DFT (r2SCAN) predicts that an O atom (bonded to 1 Ga and 2 Zn; 3.35 Å from the defect) at an O vacancy (charge +2; the missing O was bonded to 2 In and 1 Ga; nearest metals Ga at 2.1 Å, In at 2.4 Å, In at 2.8 Å, Ga at 3.5 Å and In at 3.8 Å) in amorphous InGaZnO4 (cooled at 270 K/ps) (remark: such values missed their lab check; a learned potential made the glass; includes a lasting rearrangement of the glass; the sign means little, as η is near 1) has a ¹⁷O NMR quadrupolar coupling parameter C_Q of -5.23 MHz and an electric-field-gradient (EFG) asymmetry η of 1.
DD-PBE0 predicts that the N dopant at the O site of amorphous In-Zn-O with cation ratio In:Zn = 1:5 (in place of an O atom that was bonded to two Zn (2.00, 2.11 Å) and two In (2.15, 2.21 Å)) (remark: a learned potential made the glass; not checked against measurements, and a related check on crystals missed; one site in one model) has a V_O filling energy per ½N2 (charge 0 vacant, -1 occupied, εF at the CBM, negative if energy is released) of 0.83 eV and a V_O filling energy per ½N2 (charge +2 vacant, -1 occupied, εF at the CBM, negative if energy is released) of 0.59 eV.
rev-vdW-DF2//r²SCAN+rVV10 gives the reaction Ge2H6(g) → GeH3* + GeH3* (dissociative adsorption) at the two atoms of one dimer (bare Si and bare Si) on H-precovered Si(001)-(2×1), reaction site excepted, with one P atom in the subsurface directly under the site (2.36 nm² supercell) (remark: not checked against measurements) an adsorption energy before reaction (negative if bound) of -0.43 eV and a product energy referenced to the separated reactants of -1.60 eV.
HSE06 on r²SCAN geometries gives an In atom (bonded to 5 O; 2.76 Å from the defect) at interstitial H (charge -1; as H on metal; nearest metals In at 1.7 Å, In at 1.9 Å, In at 2.7 Å, In at 2.8 Å and In at 3.4 Å) in amorphous oxide of In and Zn in the atomic ratio 1:1 (remark: such values missed their lab check, which had only other elements; a learned potential made the glass; usually not the lowest form at this charge) a ¹¹⁵In NQCC (C_Q) of -147 MHz.